alpha-quartz SiO2 (P3221), C on Si's site, charge 0, C2 symmetry, local vibrational mode: the highest of 6, in a phonon gap
functional: RPBE at r2SCAN's lattice
remark: its lab check passed, but had no case like this
harmonic wavenumber ν̃: 982 cm⁻¹

Si(100)-(2×1), with one OH and one H on each dimer, and every OH on the same side of the row, band of the bend of OH bonded to Si (one mode per cell) at the reacting site after the step O-H* + MoO2Cl2 → O-MoO2Cl* + HCl, 1.2 nm² cell
functional: DFT-PBEsol
remark: the product may have lower forms
band position (harmonic approximation): 856 cm⁻¹

o-hafnium dioxide (No. 29), H_i-V_Hf, charge -3, C1 symmetry, local vibrational mode: the 2nd highest of 2, a bend or wag of H across its bond to O
functional: PBEsol at r2SCAN's lattice
harmonic wavenumber ν̃: 824 cm⁻¹

H-passivated 4H-SiC(0001) with one H per top-layer Si atom, band of the rock of CH3 bonded to Si (the 2nd highest in wavenumber of 3 such; 2 modes per cell) at the reacting site after the step Si-H* + SiMe3(NMe2) → Si-SiMe3* + HNMe2, simulation cell of 1.0 nm²
functional: DFT-PBEsol
remark: the product may have lower forms
mean harmonic wavenumber weighted by IR intensity: 731 cm⁻¹

hydroxylated α-Al2O3(0001) with a bridging OH density of 15.3 nm⁻², band of the O-H stretch of OH bonded to two Al (the higher in wavenumber of 2 such; 3 modes per cell) at the reacting site before the step O-H* + MoCl5 → O-MoCl4* + HCl, simulation cell of 1.4 nm²
functional: r2SCAN+rVV10
remark: such values missed their lab check in r2SCAN+rVV10
mean harmonic wavenumber weighted by IR intensity: 3864 cm⁻¹
anharmonic wavenumber estimated from a Morse potential: 3677 cm⁻¹
harmonic frequency with H replaced by D: 2813 cm⁻¹

AlN(10-10), with one NH2 on each top Al and one H on each top N, band of the scissor of NH2 bonded to Al and Hf (one mode per cell) at the reacting site after the step N-H* + Hf(NEtMe)4 → N-Hf(NEtMe)3* + HNEtMe, 0.9 nm² cell
functional: rev-vdW-DF2
remark: the product may have lower forms
band position (harmonic approximation): 1540 cm⁻¹

gaseous Fe(CO)⁻, quartet, anion of: carbonyliron
functional: ωB97X-D3(BJ)
harmonic vibrational wavenumber (mode 1 of 4, in increasing order): 280 cm⁻¹
harmonic vibrational wavenumber (mode 2 of 4, in increasing order): 282 cm⁻¹
harmonic vibrational wavenumber (mode 3 of 4, in increasing order): 476 cm⁻¹
harmonic vibrational wavenumber (mode 4 of 4, in increasing order): 1860 cm⁻¹

wurtzite GaN (P63mc), interstitial H, charge -1, C3v symmetry, local vibrational mode: the 2nd highest of 2
functional: PBEsol at r2SCAN's lattice
harmonic wavenumber ν̃: 1195 cm⁻¹

InGaZnO4 (P2/m), interstitial F, Ga and Zn ordered in rows, charge -1, Cs symmetry, local vibrational mode: the 3rd highest of 3, mostly of atoms other than the defect's F
functional: PBEsol at r2SCAN's lattice
remark: its lab check passed, but had no case like this; may lie within the host's longitudinal optical band
harmonic wavenumber ν̃: 699 cm⁻¹

(0001) face of beta-Si3N4 carrying 6.0 NH2 sites and 6.0 NH sites per nm², band of the antisymmetric deformation of SiH3 bonded to N (2 modes per cell) at the reacting site after the step N-H* + SiH3(NiPr2) → N-SiH3* + HNiPr2, simulation cell of 1.5 nm²
functional: r2SCAN+rVV10
remark: such values missed their lab check in r2SCAN+rVV10; the product may have lower forms
mean harmonic wavenumber weighted by IR intensity: 954 cm⁻¹
harmonic frequency with H replaced by D: 687 cm⁻¹

MgO (Fm-3m), B on Mg's site next to interstitial H, charge +2, Cs symmetry, local vibrational mode: the 2nd highest of 7, mainly a stretch of O-B
functional: PBEsol at r2SCAN's lattice
remark: its lab check passed, but had no case like this
harmonic wavenumber ν̃: 1185 cm⁻¹

bixbyite In2O3(111) hydroxylated to 3.4 bridging OH groups per nm², loss peak (mostly the O-H stretch of OH bonded to two In) in the infrared difference spectrum (after less before, reacting groups only, field normal to the surface, 20 cm-1 line width) of the step O-H* + SiMe3(NMe2) → O-SiMe3* + HNMe2, simulation cell of 1.8 nm²
functional: r2SCAN+rVV10
remark: such values missed their lab check in r2SCAN+rVV10; noisy force constants; the product may have lower forms
band position (harmonic approximation): 3801 cm⁻¹